According to PBE, FePd9 [P-6m2, No. 187] has a density of 11.14 g/cm³, a mean distance to the nearest neighbour of 2.724 Å, a lattice constant a of 2.766 Å, a lattice constant c of 22.81 Å and a mean distance from the Pd site to its 12 nearest neighbours of 2.784 Å.

At the r2SCAN level, rhombohedral perovskite CsGeI3 (+1% biaxial strain in the (11-20) plane) (remark: without LO-TO splitting) shows a highest zone-center phonon of 161 cm-1.